Calculations on body-centered cubic silver phosphate (+1.6% uniaxial strain along [001], other dimensions held) with sX-LDA yield a theoretical band gap Eg of 1.8 eV. Calculations on RuCuO3 (space group R-3) with DFT-PBEsol yield a theoretical band gap Eg of 0.0 eV. With PBEsol+DMFT, we obtain for NbTiMoS6 (space group P3m1) a theoretical band gap Eg of 0.0 eV. With DFT-HSE06, we obtain for Ca5Ga4Pb (space group P4/mmm) a theoretical band gap Eg of 0.0 eV. Calculations on YMn3Ga9 (space group C2/m) with DFT-HSE06 yield a theoretical band gap Eg of 0.0 eV. With DFT-HSE06, we obtain for Pt5Cu (space group P-62m) (+3.6% shear strain between [0001] and [1-100]) a theoretical band gap Eg of 0.0 eV. Calculations on Pd12In3Sn (space group P4/mmm) (on the lattice of Ag12In3Sn) with DFT-HSE06 yield a theoretical band gap Eg of 0.0 eV. With SOGGA, we obtain for TaCo (space group Pm-3m) (-1% biaxial strain in the (001) plane) (remark: not the ground state) a theoretical band gap Eg of 0.0 eV.